Calculated properties

With PBE0-D3(BJ), we obtain for the gas-phase reaction AlMe3(PH3) → AlMe3 + PH3 an Al-P bond length to the leaving ligand in the reactant of 2.581 angstrom, a total Wiberg-Mayer bond order to the leaving ligand of 0.47, a relaxed force constant of the cleaved bond, before cleavage of 44 N/m, an atoms-in-molecules (AIM) charge on the leaving ligand in the reactant of 0.02 e and an electronic dissociation energy with fragments kept at their geometries in the reactant of 67 kJ/mol.
Calculations on the gas-phase reaction AlF3(PH3) → AlF3 + PH3 with PBE0-D3(BJ) yield an Al-P bond length to the leaving ligand in the reactant of 2.490 angstrom, a total Wiberg-Mayer bond order to the leaving ligand of 0.50, a relaxed force constant of the cleaved bond, before cleavage of 77 N/m, an atoms-in-molecules (AIM) charge on the leaving ligand in the reactant of 0.08 e and an electronic dissociation energy with fragments kept at their geometries in the reactant of 125 kJ/mol.